{"formula": "monoclinic NbS₂Cl₂", "sg": "#12", "xc": "AMSET (on r2SCAN's bands)", "photodiode electron mobility μn [cm²/(V s)]": 11.5, "hole mobility in the photodiode [cm²/(V s)]": 7.9}
{"formula": "InGeTe3", "sg": "P-31m", "xc": "AMSET (on HSE06's bands)", "photodiode electron mobility μn [cm²/(V s)]": 92.6, "hole mobility in the photodiode [cm²/(V s)]": 223.4}